According to ωB97X-D3(BJ), the gas-phase oxidative addition MoHCp(CO)2 + SiH2Cl2 → MoH2(SiHCl2)Cp(CO)2 (remark: the bond is only partly broken in the product) has a charge on the molybdenum centre in the product by Hirshfeld partitioning of 0.29 e.